First-principles data

A Cl atom (bonded to 2 Ga of the surface; one of 2 alike) of reacted Si2Cl6 (split into Cl4Si2 (on O) and 2 × Cl (on Ga)) on bare (010) β-Ga2O3 (θ = 0.73 nm⁻²) was studied in r2SCAN+rVV10 (remark: the surface is metastable, as it has a lower form; other products may be lower), where its minimum adsorbate–substrate bond length d(Cl–Ga) equals 2.31 angstrom, its longest Cl–Ga(surf) bond length equals 2.32 angstrom and its vertical distance above the highest heavy atom of the adsorbate-free surface equals 1.6 angstrom.